Crystal	System	Functional	Remark	Result
the gas-phase addition WOF4 + HCl → W(OH)ClF4	-	ωB97X-D3(BJ)	-	Hirshfeld charge of W in the first reactant 1.01 e; R_H–Cl (reacting bond in reactant 2) 1.28 Å; Mayer bond order of the reacting H-Cl bond in the second reactant 0.99
amorphous In2O3	O atom (bonded to 3 In; 2.35 Å from the defect) at an O vacancy holding two H (charge +2; as one H on metal and a hydroxyl; the missing O was bonded to 4 In; nearest metals In at 2.0 Å, In at 2.1 Å, In at 2.7 Å, In at 2.8 Å and In at 3.8 Å)	r²SCAN	such values missed their lab check; a learned potential made the glass	¹⁷O QCC (C_Q) 3.44 MHz; electric field gradient asymmetry parameter 0.49
free-standing pristine monolayer 1T-SnS2	-	HSE06+rVV10 on r2SCAN+rVV10 geometries	-	highest occupied molecular orbital (HOMO) energy with respect to vacuum -7.49 eV; lowest unoccupied molecular orbital (LUMO) energy with respect to vacuum -4.97 eV
isolated neutral Cu–Sb diatomic system	lowest-lying state found, measured from the free-atom dissociation limit	scalar-relativistic Hartree-Fock	not checked against measurements	V(r = 1.3 Å) 41.71 eV; V(r = 1.4 Å) 27.21 eV; V(r = 1.5 Å) 17.69 eV; V(r = 1.6 Å) 11.49 eV; V(r = 1.8 Å) 4.657 eV; V(r = 2 Å) 1.605 eV
pristine Cu(111)	Si atom (bonded to 2 N and 2 C) of intact adsorbed SiMe2(NMe2)2, areal coverage of 1.14 per square nanometer	r2SCAN+rVV10	-	Si–N bond length 1.78 Å; Si-C bond length (min) 1.86 Å; longest Si–C bond 1.87 Å; height relative to the topmost heavy atom of the surface before adsorption 3.3 Å
Sb-doped ZnO (P63mc, 2.08% of Zn sites substituted, 8.8×10²⁰ cm⁻³)	periodic doping, neutral charge state, lattice vectors held at pristine r2SCAN values, 3m symmetry at the dopant, SOC off	HSE06 on r2SCAN geometries	this method missed its lab check; another form is close in energy, and other methods may prefer it	ΔEBM (pristine host, rigid-band model, equal electron density) 1.134 eV; m*e,opt of the undoped host in the RBA at matched carrier density 0.419 m_0; unscreened free-carrier plasma energy from rigid filling of the undoped host's conduction bands to the same electron concentration 1.70 eV
polar orthorhombic Hf0.5Zr0.5O2 (space group 29) with a cation-site Ti fraction of 25%	σ = 0, Hf12Zr12Ti8O64 SQS (one configuration), homogeneous P reversal through P4_2/nmc	LDA	the same calculation in r2SCAN+rVV10 missed its lab check; the tetragonal structure is no minimum here, so the path may pass by others; real films switch at far lower fields	intrinsic coercive field for forward switching, from the steepest slope of the energy path 13.7 MV/cm; Ec,int from the path's maximum slope, backward direction 10.1 MV/cm
the gas-phase reaction TaCl4(OEt) → TaCl4(OH) + C2H4	-	transition-state theory on PBE0-D3(BJ)	not checked against measurements	common logarithm of the unimolecular rate coefficient in the high-pressure limit (s⁻¹), 200 °C -9.5; common logarithm of the unimolecular rate coefficient in the high-pressure limit (s⁻¹), 300 °C -5.4; common logarithm of the unimolecular rate coefficient in the high-pressure limit (s⁻¹), 400 °C -2.5
the gas-phase dissociative ionization e⁻ + Ga(OSiH3) → Ga⁺ + SiH3O + 2 e⁻	-	PBE0-D3(BJ)//ωB97X-D3(BJ)	not checked against measurements	thermochemical onset at 0 K 10.90 eV
amorphous In-Ga-Zn oxide (In:Ga:Zn = 3:1:2)	O atom (bonded to 2 In and 1 Ga; 2.81 Å from the defect) at an O vacancy (charge 0; the missing O was bonded to 4 In; nearest metals In at 1.7 Å, In at 2.1 Å, In at 2.2 Å, In at 2.4 Å and Ga at 3.4 Å)	LAK on r2SCAN geometries	such values missed their lab check; a learned potential made the glass; includes a lasting rearrangement of the glass	¹⁷O QCC (C_Q) 3.88 MHz
dissociative ionization of gaseous HfS by electron impact to form Hf⁺ + S + 2 e⁻	-	r2SCAN-D4//ωB97X-D3(BJ)	not checked against measurements; includes a large, rough spin-orbit shift; an atom's spin-orbit lowering may be too small	thermochemical onset at 0 K 12.40 eV
tetragonal P42/nmc phase of ZrO2 with Y (3.12% of cation sites) and Ga (3.12% of cation sites), charge-balanced by vacancies on 1.56% of the O sublattice	unstressed, disorder represented by a single Zr30YGaO63 quasirandom cell	r²SCAN	not checked against measurements	min(apc, bpc, cpc) 5.096 Å; intermediate pseudocubic lattice parameter 5.099 Å; maximum pseudocubic lattice parameter 5.211 Å